{"formula": "In₄SiS₄", "sg": "Pa3̄", "xc": "r²SCAN", "elastic shear modulus [GPa]": 20, "tensile modulus [GPa]": 50}
{"formula": "NbTa₂In₂Se₆", "sg": "R32", "xc": "r2SCAN+rVV10", "elastic shear modulus [GPa]": 33, "tensile modulus [GPa]": 79}
{"formula": "Al₄Hf₂C₅", "sg": "R3̄m", "xc": "r²SCAN", "elastic shear modulus [GPa]": 144, "tensile modulus [GPa]": 348}
{"formula": "magnesium metaborate", "sg": "C2/c", "xc": "r²SCAN", "elastic shear modulus [GPa]": 102, "tensile modulus [GPa]": 253}
{"formula": "Ni₂Y₅", "sg": "C2/c", "xc": "r²SCAN", "elastic shear modulus [GPa]": 18, "tensile modulus [GPa]": 48}
{"formula": "ZnP4O11", "sg": "P-1", "xc": "r²SCAN", "elastic shear modulus [GPa]": 33, "tensile modulus [GPa]": 76}
{"formula": "Ga₂Ag₂TeSe₃", "sg": "C2", "xc": "r2SCAN+rVV10", "elastic shear modulus [GPa]": 16, "tensile modulus [GPa]": 43}
{"formula": "K₂Y₂B₂P₄O₁₈H₂", "sg": "P1̄", "xc": "r²SCAN", "elastic shear modulus [GPa]": 26, "tensile modulus [GPa]": 65}
{"formula": "Ga₂Pd₅Y", "sg": "I4/mmm", "xc": "r²SCAN", "elastic shear modulus [GPa]": 58, "tensile modulus [GPa]": 154}
{"formula": "ZnCdS₂", "sg": "P4̄m2", "xc": "r²SCAN", "elastic shear modulus [GPa]": 24, "tensile modulus [GPa]": 65}
{"formula": "ZnCdSb₂", "sg": "P2₁2₁2₁", "xc": "r²SCAN", "elastic shear modulus [GPa]": 26, "tensile modulus [GPa]": 67}
{"formula": "beta-diplatinum silicide", "xc": "r²SCAN", "elastic shear modulus [GPa]": 30, "tensile modulus [GPa]": 87}
{"formula": "LaBN₂", "sg": "P1̄", "xc": "r2SCAN+rVV10", "elastic shear modulus [GPa]": 63, "tensile modulus [GPa]": 163}
{"formula": "B8O", "sg": "Cm", "xc": "r2SCAN+rVV10", "elastic shear modulus [GPa]": 200, "tensile modulus [GPa]": 460}
{"formula": "Ti₃B₃N", "sg": "Cmcm", "xc": "r²SCAN", "elastic shear modulus [GPa]": 193, "tensile modulus [GPa]": 461}
{"formula": "GaPd₃Li₄", "sg": "R3̄m", "xc": "r²SCAN", "elastic shear modulus [GPa]": 22, "tensile modulus [GPa]": 59}
{"formula": "Ta₃CaS₆", "sg": "P6₃/mcm", "xc": "r²SCAN", "elastic shear modulus [GPa]": 47, "tensile modulus [GPa]": 115}
{"formula": "Sn₂CaSr", "sg": "Pmma", "xc": "r²SCAN", "elastic shear modulus [GPa]": 24, "tensile modulus [GPa]": 59}
{"formula": "GaZr₃C₂", "sg": "P6₃/mmc", "xc": "PBEsol", "elastic shear modulus [GPa]": 110, "tensile modulus [GPa]": 267}
{"formula": "tetragonal CoBa₂Si₂O₇", "xc": "r²SCAN", "elastic shear modulus [GPa]": 39, "tensile modulus [GPa]": 104}
{"formula": "PtEr", "sg": "Pnma", "xc": "r²SCAN", "elastic shear modulus [GPa]": 38, "tensile modulus [GPa]": 103}
{"formula": "BiHfSc", "sg": "I4/mmm", "case": "spin-unpolarized", "xc": "r2SCAN+rVV10", "elastic shear modulus [GPa]": 38.5, "tensile modulus [GPa]": 101}
{"formula": "lithium diselenide", "sg": "P1̄", "xc": "r2SCAN+rVV10", "elastic shear modulus [GPa]": 15, "tensile modulus [GPa]": 39}
{"formula": "ZnTiHfN", "sg": "P6₃mc", "xc": "r²SCAN", "elastic shear modulus [GPa]": 96, "tensile modulus [GPa]": 238}
{"formula": "Sr10Bi4O3", "sg": "I4/mmm", "xc": "r²SCAN", "elastic shear modulus [GPa]": 20, "tensile modulus [GPa]": 52}
{"formula": "NiNb₄Si", "sg": "P4/mcc", "xc": "r²SCAN", "elastic shear modulus [GPa]": 111, "tensile modulus [GPa]": 280}
{"formula": "double perovskite ReBa₂LiO₆", "sg": "Fm3̄m", "xc": "r²SCAN", "elastic shear modulus [GPa]": 49, "tensile modulus [GPa]": 125}
{"formula": "MoAs₂O₇", "sg": "P2₁/c", "xc": "r2SCAN+U+rVV10", "elastic shear modulus [GPa]": 19, "tensile modulus [GPa]": 47}
{"formula": "Sn₃AgSr₃", "sg": "C2/m", "xc": "PBEsol", "elastic shear modulus [GPa]": 26, "tensile modulus [GPa]": 65}
{"formula": "Ag2Ga2SeS3", "sg": "C2", "xc": "r²SCAN", "elastic shear modulus [GPa]": 19, "tensile modulus [GPa]": 52}
{"formula": "CeZr11O24", "sg": "Cm", "xc": "r²SCAN", "elastic shear modulus [GPa]": 69, "tensile modulus [GPa]": 185}
{"formula": "Co2VSe3", "sg": "P21/m", "xc": "r²SCAN", "elastic shear modulus [GPa]": 16, "tensile modulus [GPa]": 40}